Simulation summary

We ran r2SCAN meta-GGA on HfCo4Ir in F-43m and found that its Drude plasma frequency is 3.19 eV, its rms Fermi velocity ⟨v_F²⟩^(1/2) is 2.77 ×10⁵ m/s, its ρ·λ is 16.3 ×10⁻¹⁶ Ω m² and its current spin polarisation P is 64 %.
When VCuAu$_2$ in P4/mmm is calculated with r2SCAN meta-GGA, the Drude plasma frequency is 5.02 eV, the rms Fermi velocity ⟨v_F²⟩^(1/2) is 6.48 ×10⁵ m/s, the ρ·λ is 13.4 ×10⁻¹⁶ Ω m², the minimum plasma frequency is 4.32 eV, the largest principal plasma frequency is 5.33 eV and the product of resistivity and electron mean free path along the most favourable axis is 12.0 ×10⁻¹⁶ Ω m².
We ran r2SCAN meta-GGA on Ta$_4$Mo$_3$Rh in Pmmm and found that its Drude plasma frequency is 4.95 eV, its rms Fermi velocity ⟨v_F²⟩^(1/2) is 4.95 ×10⁵ m/s, its ρ·λ is 11.3 ×10⁻¹⁶ Ω m², its minimum plasma frequency is 4.64 eV, its largest principal plasma frequency is 5.29 eV and its product of resistivity and electron mean free path along the most favourable axis is 9.98 ×10⁻¹⁶ Ω m².
We ran r2SCAN meta-GGA on SrAlSi in P$\bar{6}$m2 and found that its Drude plasma frequency is 3.77 eV, its rms Fermi velocity ⟨v_F²⟩^(1/2) is 5.81 ×10⁵ m/s, its ρ·λ is 20.7 ×10⁻¹⁶ Ω m², its minimum plasma frequency is 2.92 eV, its largest principal plasma frequency is 4.12 eV and its product of resistivity and electron mean free path along the most favourable axis is 17.2 ×10⁻¹⁶ Ω m².
When LiCe$_2$O$_2$S$_2$ in C2/m is calculated with r2SCAN meta-GGA, the Drude plasma frequency is 0.32 eV, the rms Fermi velocity ⟨v_F²⟩^(1/2) is 0.30 ×10⁵ m/s, the ρ·λ is 168 ×10⁻¹⁶ Ω m², the minimum plasma frequency is 0.12 eV, the largest principal plasma frequency is 0.46 eV and the product of resistivity and electron mean free path along the most favourable axis is 94.2 ×10⁻¹⁶ Ω m².
When Ag$_2$ZnAl in Imm2 is calculated with r2SCAN meta-GGA, the Drude plasma frequency is 7.50 eV, the rms Fermi velocity ⟨v_F²⟩^(1/2) is 13.7 ×10⁵ m/s, the ρ·λ is 12.4 ×10⁻¹⁶ Ω m², the minimum plasma frequency is 7.15 eV, the largest principal plasma frequency is 8.08 eV and the product of resistivity and electron mean free path along the most favourable axis is 10.9 ×10⁻¹⁶ Ω m².
We ran r2SCAN meta-GGA on TiV$_6$W$_5$ in Immm and found that its Drude plasma frequency is 5.83 eV, its rms Fermi velocity ⟨v_F²⟩^(1/2) is 4.49 ×10⁵ m/s, its ρ·λ is 7.12 ×10⁻¹⁶ Ω m², its minimum plasma frequency is 5.50 eV, its largest principal plasma frequency is 6.43 eV and its product of resistivity and electron mean free path along the most favourable axis is 5.78 ×10⁻¹⁶ Ω m².
When Sr$_2$Pt$_4$GaGe$_3$ in P$\bar{4}$m2 is calculated with r2SCAN meta-GGA, the Drude plasma frequency is 4.56 eV, the rms Fermi velocity ⟨v_F²⟩^(1/2) is 5.62 ×10⁵ m/s, the ρ·λ is 13.8 ×10⁻¹⁶ Ω m², the minimum plasma frequency is 3.12 eV, the largest principal plasma frequency is 5.13 eV and the product of resistivity and electron mean free path along the most favourable axis is 10.7 ×10⁻¹⁶ Ω m².
When YAu4Bi in P6/mmm is calculated with r2SCAN meta-GGA, the Drude plasma frequency is 6.16 eV, the rms Fermi velocity ⟨v_F²⟩^(1/2) is 8.76 ×10⁵ m/s, the ρ·λ is 12.0 ×10⁻¹⁶ Ω m², the minimum plasma frequency is 5.32 eV, the largest principal plasma frequency is 6.54 eV and the product of resistivity and electron mean free path along the most favourable axis is 11.0 ×10⁻¹⁶ Ω m².
We ran r2SCAN meta-GGA on Ti$_6$NbZn in P4/mmm and found that its Drude plasma frequency is 2.64 eV, its rms Fermi velocity ⟨v_F²⟩^(1/2) is 1.99 ×10⁵ m/s, its ρ·λ is 15.1 ×10⁻¹⁶ Ω m², its minimum plasma frequency is 2.57 eV, its largest principal plasma frequency is 2.67 eV and its product of resistivity and electron mean free path along the most favourable axis is 14.7 ×10⁻¹⁶ Ω m².
We ran r2SCAN meta-GGA on TaPd$_6$Au in P4/mmm and found that its Drude plasma frequency is 4.56 eV, its rms Fermi velocity ⟨v_F²⟩^(1/2) is 5.33 ×10⁵ m/s, its ρ·λ is 14.2 ×10⁻¹⁶ Ω m², its minimum plasma frequency is 3.56 eV, its largest principal plasma frequency is 4.99 eV and its product of resistivity and electron mean free path along the most favourable axis is 12.3 ×10⁻¹⁶ Ω m².
We ran r2SCAN meta-GGA on ScTiAl$_2$ in P4/mmm and found that its Drude plasma frequency is 3.70 eV, its rms Fermi velocity ⟨v_F²⟩^(1/2) is 4.55 ×10⁵ m/s, its ρ·λ is 18.1 ×10⁻¹⁶ Ω m², its minimum plasma frequency is 2.55 eV, its largest principal plasma frequency is 4.16 eV and its product of resistivity and electron mean free path along the most favourable axis is 14.7 ×10⁻¹⁶ Ω m².
When Zn$_4$GaSn in F$\bar{4}$3m is calculated with r2SCAN meta-GGA, the Drude plasma frequency is 10.02 eV, the rms Fermi velocity ⟨v_F²⟩^(1/2) is 14.1 ×10⁵ m/s and the ρ·λ is 7.21 ×10⁻¹⁶ Ω m².
When ScW in P4/nmm is calculated with r2SCAN meta-GGA, the Drude plasma frequency is 3.57 eV, the rms Fermi velocity ⟨v_F²⟩^(1/2) is 3.77 ×10⁵ m/s, the ρ·λ is 15.7 ×10⁻¹⁶ Ω m², the minimum plasma frequency is 2.25 eV, the largest principal plasma frequency is 4.07 eV and the product of resistivity and electron mean free path along the most favourable axis is 12.4 ×10⁻¹⁶ Ω m².
We ran r2SCAN meta-GGA on MoAlSi in P3$_2$12 and found that its Drude plasma frequency is 2.98 eV, its rms Fermi velocity ⟨v_F²⟩^(1/2) is 2.92 ×10⁵ m/s, its ρ·λ is 18.0 ×10⁻¹⁶ Ω m², its minimum plasma frequency is 2.43 eV, its largest principal plasma frequency is 3.84 eV and its product of resistivity and electron mean free path along the most favourable axis is 11.9 ×10⁻¹⁶ Ω m².
When BaCu$_2$Zn$_2$ in C2/c is calculated with r2SCAN meta-GGA, the Drude plasma frequency is 3.56 eV, the rms Fermi velocity ⟨v_F²⟩^(1/2) is 4.59 ×10⁵ m/s, the ρ·λ is 19.1 ×10⁻¹⁶ Ω m², the minimum plasma frequency is 3.44 eV, the largest principal plasma frequency is 3.74 eV and the product of resistivity and electron mean free path along the most favourable axis is 17.7 ×10⁻¹⁶ Ω m².
When Ti$_8$ON$_7$ in Fm$\bar{3}$m is calculated with r2SCAN meta-GGA, the Drude plasma frequency is 4.52 eV, the rms Fermi velocity ⟨v_F²⟩^(1/2) is 4.41 ×10⁵ m/s and the ρ·λ is 11.4 ×10⁻¹⁶ Ω m².
We ran r2SCAN meta-GGA on SrAu$_2$GaAl in P4/nmm and found that its Drude plasma frequency is 5.06 eV, its rms Fermi velocity ⟨v_F²⟩^(1/2) is 7.12 ×10⁵ m/s, its ρ·λ is 14.2 ×10⁻¹⁶ Ω m², its minimum plasma frequency is 3.76 eV, its largest principal plasma frequency is 5.60 eV and its product of resistivity and electron mean free path along the most favourable axis is 11.2 ×10⁻¹⁶ Ω m².
We ran r2SCAN meta-GGA on Ni$_2$PdCu$_3$ in R$\bar{3}$m and found that its Drude plasma frequency is 5.22 eV, its rms Fermi velocity ⟨v_F²⟩^(1/2) is 4.30 ×10⁵ m/s, its ρ·λ is 9.50 ×10⁻¹⁶ Ω m², its minimum plasma frequency is 4.78 eV, its largest principal plasma frequency is 5.43 eV and its product of resistivity and electron mean free path along the most favourable axis is 9.05 ×10⁻¹⁶ Ω m².
We ran r2SCAN meta-GGA on La$_2$RhSi in P2$_1$/m and found that its Drude plasma frequency is 2.50 eV, its rms Fermi velocity ⟨v_F²⟩^(1/2) is 2.86 ×10⁵ m/s, its ρ·λ is 24.2 ×10⁻¹⁶ Ω m², its minimum plasma frequency is 2.00 eV, its largest principal plasma frequency is 2.78 eV and its product of resistivity and electron mean free path along the most favourable axis is 20.1 ×10⁻¹⁶ Ω m².
We ran r2SCAN meta-GGA on Sc$_4$Ir$_2$Zn in R$\bar{3}$m and found that its Drude plasma frequency is 3.77 eV, its rms Fermi velocity ⟨v_F²⟩^(1/2) is 3.92 ×10⁵ m/s, its ρ·λ is 14.1 ×10⁻¹⁶ Ω m², its minimum plasma frequency is 3.54 eV, its largest principal plasma frequency is 3.88 eV and its product of resistivity and electron mean free path along the most favourable axis is 13.4 ×10⁻¹⁶ Ω m².
When Cs$_3$KMn$_2$Br$_9$ in P$\bar{3}$m1 is calculated with r2SCAN+U+rVV10, the Drude plasma frequency is 0.69 eV, the rms Fermi velocity ⟨v_F²⟩^(1/2) is 2.01 ×10⁵ m/s, the ρ·λ is 222 ×10⁻¹⁶ Ω m², the minimum plasma frequency is 0.36 eV, the largest principal plasma frequency is 0.81 eV and the product of resistivity and electron mean free path along the most favourable axis is 170 ×10⁻¹⁶ Ω m².
When PtGaSi in P4/nmm is calculated with r2SCAN meta-GGA, the Drude plasma frequency is 6.57 eV, the rms Fermi velocity ⟨v_F²⟩^(1/2) is 9.27 ×10⁵ m/s, the ρ·λ is 11.6 ×10⁻¹⁶ Ω m², the minimum plasma frequency is 5.75 eV, the largest principal plasma frequency is 6.94 eV and the product of resistivity and electron mean free path along the most favourable axis is 10.3 ×10⁻¹⁶ Ω m².
When Fe$_2$PtCu in P4/mmm is calculated with r2SCAN meta-GGA, the Drude plasma frequency is 5.99 eV, the rms Fermi velocity ⟨v_F²⟩^(1/2) is 5.71 ×10⁵ m/s, the ρ·λ is 9.84 ×10⁻¹⁶ Ω m², the minimum plasma frequency is 5.41 eV, the largest principal plasma frequency is 6.26 eV and the product of resistivity and electron mean free path along the most favourable axis is 9.10 ×10⁻¹⁶ Ω m².
We ran r2SCAN meta-GGA on Pt$_2$AgGa$_2$ in P4/mbm and found that its Drude plasma frequency is 5.47 eV, its rms Fermi velocity ⟨v_F²⟩^(1/2) is 9.33 ×10⁵ m/s, its ρ·λ is 16.8 ×10⁻¹⁶ Ω m², its minimum plasma frequency is 4.99 eV, its largest principal plasma frequency is 5.70 eV and its product of resistivity and electron mean free path along the most favourable axis is 15.7 ×10⁻¹⁶ Ω m².
We ran r2SCAN meta-GGA on SmRuGe in Pnma and found that its Drude plasma frequency is 2.74 eV, its rms Fermi velocity ⟨v_F²⟩^(1/2) is 2.87 ×10⁵ m/s, its ρ·λ is 20.4 ×10⁻¹⁶ Ω m², its minimum plasma frequency is 1.88 eV, its largest principal plasma frequency is 3.17 eV and its product of resistivity and electron mean free path along the most favourable axis is 16.3 ×10⁻¹⁶ Ω m².
When MnAu$_{12}$Al$_6$ in R$\bar{3}$ is calculated with r2SCAN meta-GGA, the Drude plasma frequency is 4.87 eV, the rms Fermi velocity ⟨v_F²⟩^(1/2) is 7.16 ×10⁵ m/s, the ρ·λ is 15.9 ×10⁻¹⁶ Ω m², the minimum plasma frequency is 4.33 eV, the largest principal plasma frequency is 5.80 eV and the product of resistivity and electron mean free path along the most favourable axis is 11.5 ×10⁻¹⁶ Ω m².
We ran r2SCAN meta-GGA on TaFeNi in Imma and found that its Drude plasma frequency is 2.55 eV, its rms Fermi velocity ⟨v_F²⟩^(1/2) is 1.65 ×10⁵ m/s, its ρ·λ is 13.8 ×10⁻¹⁶ Ω m², its minimum plasma frequency is 2.32 eV, its largest principal plasma frequency is 2.83 eV and its product of resistivity and electron mean free path along the most favourable axis is 11.5 ×10⁻¹⁶ Ω m².
We ran r2SCAN meta-GGA on Sc$_2$Pt$_3$Al$_9$ in C2/c and found that its Drude plasma frequency is 1.52 eV, its rms Fermi velocity ⟨v_F²⟩^(1/2) is 2.38 ×10⁵ m/s, its ρ·λ is 56.4 ×10⁻¹⁶ Ω m², its minimum plasma frequency is 1.37 eV, its largest principal plasma frequency is 1.70 eV and its product of resistivity and electron mean free path along the most favourable axis is 43.3 ×10⁻¹⁶ Ω m².
When ordered Sr$_{0.5}$Ca$_{0.5}$CuGa in P$\bar{3}$m1 is calculated with r2SCAN meta-GGA, the Drude plasma frequency is 5.32 eV, the rms Fermi velocity ⟨v_F²⟩^(1/2) is 6.06 ×10⁵ m/s, the ρ·λ is 11.5 ×10⁻¹⁶ Ω m², the minimum plasma frequency is 3.72 eV, the largest principal plasma frequency is 5.97 eV and the product of resistivity and electron mean free path along the most favourable axis is 9.29 ×10⁻¹⁶ Ω m².
When Ti$_2$Nb$_6$Ru in C2/m is calculated with r2SCAN meta-GGA, the Drude plasma frequency is 4.18 eV, the rms Fermi velocity ⟨v_F²⟩^(1/2) is 3.22 ×10⁵ m/s, the ρ·λ is 9.89 ×10⁻¹⁶ Ω m², the minimum plasma frequency is 3.88 eV, the largest principal plasma frequency is 4.71 eV and the product of resistivity and electron mean free path along the most favourable axis is 8.12 ×10⁻¹⁶ Ω m².
When Am$_2$O$_2$Se in P$\bar{3}$m1 is calculated with r2SCAN meta-GGA, the Drude plasma frequency is 1.35 eV, the rms Fermi velocity ⟨v_F²⟩^(1/2) is 1.51 ×10⁵ m/s, the ρ·λ is 42.7 ×10⁻¹⁶ Ω m², the minimum plasma frequency is 1.22 eV, the largest principal plasma frequency is 1.40 eV and the product of resistivity and electron mean free path along the most favourable axis is 41.0 ×10⁻¹⁶ Ω m².